| crystal | method | remark | ΔE_ads relative to the free atom, after incorporation into or rearrangement of the surface [eV] |
|---|---|---|---|
| a single B adatom on Cu(100) | r²SCAN+rVV10 | not checked against measurements; one such structure, met by chance | -5.558 |